DFT results

HSE06 on r2SCAN geometries gives a Zn atom (bonded to 5 O; to 4 O without the defect; 3.83 Å from the defect) at interstitial H (charge -1; as H on metal; nearest metals Zn at 1.8 Å, In at 1.9 Å, Zn at 2.5 Å, In at 3.4 Å and Zn at 3.5 Å) in a-InGaZnO₄ model prepared by cooling at 3 K/ps (remark: such values missed their lab check; a learned potential made the glass; usually not the lowest form at this charge; includes a lasting rearrangement of the glass) a ⁶⁷Zn NQCC (C_Q) of 26.1 MHz.